Computed values

Calculations on CuAu(101) on ZnTiO3(10−14) (ilmenite structure) with r2SCAN+rVV10 (remark: this method failed a lab check: a work of adhesion's change between two substrates) yield a work of separation of 0.87 J/m², a work of adhesion (at most twice the metal's surface energy) of 0.87 J/m² and a contact angle of 112 degrees.
With r2SCAN+rVV10, we obtain for Sc2S3(001) on top of Cs2O(0001) a work of separation of 0.40 J/m², a shortest distance across of 3.49 Å and an interface dipole of 2.54 eV.
With r2SCAN+rVV10, we obtain for Mo3Ge(110) on top of TiPtGe(110) (remark: this method failed a lab check: work of separation) a work of separation of 4.35 J/m².
With r2SCAN+rVV10, we obtain for TaRu(110) on top of AlGa3N4(010) [wurtzite (11-20)] (remark: this method failed a lab check: work of separation) a work of separation of 3.58 J/m².
Calculations on Ti5Te4(110) on top of SnNb2O6(100) with r2SCAN+rVV10 (remark: this method failed a lab check: work of separation) yield a work of separation of 0.33 J/m².
With r2SCAN+rVV10, we obtain for RuB2(110) on top of MgPd(110) a work of separation of 3.28 J/m², a shortest distance across of 2.14 Å and a contact potential of 1.39 eV.
With r2SCAN+rVV10, we obtain for P42/nmc ZrO2(001) on I41/a CaWO4(001) a work of separation of 2.11 J/m², a shortest distance across of 2.27 Å and an interface dipole of 0.05 eV.
With r2SCAN+rVV10, we obtain for P-6m2 TaN(10-11) on R3m BaTiO3(11-20) (remark: this method failed a lab check: work of separation) a work of separation of 2.72 J/m².
Calculations on Ca(001) on TiN(001) with r2SCAN+rVV10 yield a work of separation of 1.10 J/m², a work of adhesion (at most twice the metal's surface energy) of 1.10 J/m² and a spacing of 2.45 Å.
With r2SCAN+rVV10, we obtain for Pd2B(010) on top of CaTe(100) (remark: this method failed a lab check: work of separation) a work of separation of 1.12 J/m².
With r2SCAN+rVV10, we obtain for rhombohedral InSe(0001) on top of Sr2NBr(0001) a work of separation of 0.16 J/m², a shortest distance across of 3.70 Å and an interface dipole of 0.11 eV.
Calculations on F-43m InAs(110) on F-43m ZnTe(110) with r2SCAN+rVV10 yield a work of separation of 1.11 J/m², a shortest distance across of 2.42 Å and an interface dipole of -0.08 eV.
With r2SCAN+rVV10, we obtain for Fm-3m TiN(100) on Cmcm Fe3Al2Si4(001) a work of separation of 2.81 J/m², a shortest distance across of 1.89 Å and a contact potential of -1.18 eV.
With r2SCAN+rVV10, we obtain for AlGaAs2(100) [zincblende (110)] on top of CuBr(110) a work of separation of 1.07 J/m², a shortest distance across of 2.28 Å and an interface dipole of 0.20 eV.
Calculations on Pm-3m Sr3BiN(110) on Fd-3m MgIn2S4(100) with r2SCAN+rVV10 yield a work of separation of 1.29 J/m², a shortest distance across of 2.18 Å and an interface dipole of -3.46 eV.
Calculations on MgTe(10-10) on top of SrMg2As2(0001) with r2SCAN+rVV10 yield a work of separation of 0.82 J/m², a shortest distance across of 2.66 Å and an interface dipole of 1.16 eV.